DFT results

formula  symmetry  system  functional  remark  E$_{form}$ [eV per atom]
Al$_2$CaTe$_4$  P$\bar{4}$2m  -  mBEEF  -  -0.84
SbFeO3  Pnma  -  r²SCAN  not the ground state  -1.37
ordered Cd$_{0.75}$Hg$_{0.25}$Se  Pmm2  -  AM05  doubtful: it includes the strain energy of another functional's geometry  -0.49
Al$_6$Cu$_2$PtRu  P3m1  -  GAM  -  -0.14
C$_6$Mn$_2$P$_6$Ru  P$\bar{3}$1m  -  MACE-MPA-0 (machine-learned potential)  -  1.05
Ga4STe5  C2/m  -  GGA-PBEsol  -  -0.19
Hf4SnS3Se7  P3m1  -  PET-MAD-S 1.6+D3(BJ) (machine-learned potential)  -  -1.41
BaLu$_2$O$_5$Pd  P4/mbm  -  HSE  -  -2.81
In2B2N3As  Imm2  -  GGA-PBEsol  -  0.10
Hf$_2$RuV  P4/mmm  -  RPA@PBEsol  not the ground state; doubtful: it includes the strain energy of another functional's geometry  -0.31
Ta$_5$Ti$_3$  P4/mmm  -  PET-OMAD-S (machine-learned potential)  -  0.06
Y2BiC2  I4/mmm  -  r²SCAN  -  0.18
ZnAuAg3  Cm  Cm order with 56% unlike pairs  r²SCAN  -  -0.05
Mg2HgZnSeTe3  Amm2  -  HSE  -  -0.80
CdHgSeTe  P4/nmm  -  r²SCAN  -  -0.31
V2Pt2Se7Te  P3m1  spins ferromagnetic  r²SCAN  doubtful: it includes the strain energy of another functional's geometry  -0.57
CuO$_4$Sc$_2$  I4/mmm  -  optB88-vdW  doubtful: it includes the strain energy of another functional's geometry  -2.83
AgGe$_2$Zr  P4/nmm  -  GGA-PBEsol  -  -0.47
GaO$_8$V$_3$  Cm  in the ferromagnetic phase  GAM  doubtful: it includes the strain energy of another functional's geometry  -1.85
Fe$_5$Hg  Cmmm  -  GGA-PBEsol  -  0.24
C$_{12}$H$_{18}$Cd$_2$Cl$_4$N$_6$S$_2$  P$\bar{1}$  -  LDA  doubtful: it includes the strain energy of another functional's geometry  -0.33
Cu$_2$GeS$_4$Sr  I$\bar{4}$2m  -  MACE-MPA-0 (machine-learned potential)  doubtful: it relaxed to a cell whose proportions differ from the given one's by over 8%  -0.76
Pb4CdSe2Te3  R3m  -  r²SCAN  -  -0.41
Al$_3$Ir$_2$Rh$_4$Sn$_3$  Pmmm  -  AM05  doubtful: it includes the strain energy of another functional's geometry  -0.60